Simulation summary

compound & case & method & remark & principal ³³S hyperfine value (smallest in size) [MHz] & principal ³³S hyperfine value (middle in size) [MHz] & principal ³³S hyperfine value (largest in size) [MHz] \\
\hline
diamond cubic elemental silicon & S_Si, charge +1, spin 1/2, about Td symmetry, nucleus: S with 4 Si at 2.44 Å, part of the defect, 2.44 Å from the atom with the most spin & HSE06 & the isotropic part lacks core polarization & 328 & 328 & 328 \\